First-principles data

Q: What does PBE+D3(BJ) give for dibismuth tritelluride (R$\bar{3}$m, rhombohedral) (+1.6% biaxial strain in the (0001) plane, other dimensions held)?
A: The calculated smallest direct gap is 0.220 eV.
Experimentally, unstrained Bi2Te3 (R-3m) has a smallest direct gap of 0.18 eV.

Task: estimate the DFT (PBEsol) result for In2Ga2Al3As7 (I-4m2) (on the lattice of In2Ga2Al3P7) (remark: doubtful).
Answer: mean electron effective mass 0.31 electron masses